{"formula": "TaB2", "sg": "P6/mmm", "case": "F trapped at a vacancy of Ta, F next to 1 B, host B displaced off the lattice sites", "xc": "r2SCAN", "remark": "the real crystal is probably full of vacancies, unlike this ideal one", "shortest fluorine-boron distance [Å]": 1.37, "distance from F to the nearest ideal Ta lattice site (vacant) [Å]": 0.03, "distance from F to the nearest B vacancy [Å]": 2.4}